Simulation summary

The (11-20) surface plane of mercury zinc sulfide HgZnS2 [P3m1, #156] (3.9 Å thin film) was studied in DFT-PBEsol, where its ionization energy equals 6.10 eV.
Within GFN1-xTB (tight binding), Sb substituting for Ti in a sheet of TiSe2 (under +3% of biaxial strain in its plane, 8.33% Sb) is found to have a density of states within about 0.4 eV of the Fermi level of 0.965 states/eV per atom.
Within DFT-PBE, Ti3Ta3C4Si2 [P3m1] is found to have a lattice constant a of 3.128 Å and a lattice constant c of 17.78 Å.
The (11-20) surface plane of CoFe intermetallic [R-3m, #166] (6.2 Å thin film) was studied in DFT-PBEsol, where its largest spin moment on one atom equals 2.889 μB.
Within PET-OMAD-S (machine-learned potential), Nb3C2I [P-3m1, #164] is found to have a shear modulus (Hill average) of 110.0 GPa, a Young's modulus (Hill average) of 273.1 GPa, an elastic constant C11 of 335.4 GPa, an elastic constant C12 of 81.15 GPa, an elastic constant C13 of 110.5 GPa and an elastic constant C33 of 308.9 GPa.
Within DFT-PBEsol, a sheet of platinum selenide PtSe2 is found to have an ionization energy of 5.73 eV.
The (010) surface plane of PtPdMg2 intermetallic [C2/m, #12] (4.5 Å thin film) was studied in DFT-r2SCAN, where its density of states within about 0.2 eV of the Fermi level equals 0.478 states/eV per atom.
Within DFT-PBEsol, hexagonal Na3P(0001) surface (17.5 Å thin film) is found to have a mean distance to the nearest neighbour of 2.876 Å, a distance between the film's outermost nuclei of 16.00 Å and a shortest distance between two atoms of 2.844 Å.
The (110) surface of Fe2CoPd [P4/mmm] (7.6 Å film) was studied in revPBE (remark: doubtful: it includes the strain energy of another functional's geometry), where its surface energy equals 1.81 J/m².
The (110) surface plane of strontium calcium nitride SrCaN [P2/m, #10] (12.6 Å thin film) was studied in DFT-r2SCAN, where its density of states within about 0.2 eV of the Fermi level equals 0.338 states/eV per atom.
Within DFT-PBE, rhombohedral LiNbO3(11-20) surface [R3c, #161] (7.8 Å thin film) is found to have an ionization energy of 7.18 eV.
AlAs [I-4m2] (under -1% of biaxial strain in the (001) plane) was studied in PBE+D4, where its computed widest gap near the Fermi level equals 1.361 eV and its computed gap between filled and empty levels equals 1.361 eV. Experimentally, unstrained AlAs (zincblende, F-43m) has a band gap of 2.15 eV (298 K).
A neutral native Te interstitial in LaSbTe [P4/nmm, #129] (24 atoms/cell) was studied in DFT-r2SCAN (remark: doubtful), where its density of states within about 0.4 eV of the Fermi level equals 0.337 states/eV per atom.
A neutral Mo-on-W antisite in tungsten molybdenum nitride WMoN2 [P63/mmc, #194] (32 atoms/cell) was studied in DFT-PBE, where its mean outward shift of the defect site's first shell of neighbours equals 0.007 Å and its largest shift of a host atom equals 0.010 Å.
Within DFT-r2SCAN, the (11-20) surface plane of indium gallium aluminum phosphide In2Ga2AlP5 [R3m, #160] (4.0 Å thin film) is found to have an electron affinity of 3.64 eV.
Within DFT (LDA), the (100) surface plane of VCoCu intermetallic [I4mm, #107] (4.5 Å thin film) is found to have a magnetic moment of 0.22 μB per atom.